DFT results

B4NbTa3 [Pm-3m, cubic] by LAK (remark: doubtful: it includes the strain energy of another functional's geometry) => E_mix (ref. TaB and NbB, both Fm-3m) 0.915 meV/atom